tetragonal GeO₂Zn [P4mm, #99], constrained to the PtGeO₂ lattice; rev-vdW-DF2 (remark: doubtful); harmonic average of the effective mass of holes over crystal directions 0.680 m₀
tetragonal HfSe₈TiZr₂ [P4̄2m, #111]; PBEsol+U; calculated smallest direct gap 0.295 eV
tetragonal ordered Sn₀.₅Ge₀.₅O [P4/nmm, #129]; SCAN (remark: doubtful: it includes the strain energy of another functional's geometry); formation energy -1.3 eV/atom
Ba2HfZrO6 [P4/mmm], -2.4% biaxial strain in the (110) plane; HSE06@PBE; calculated energy band gap 5.1 eV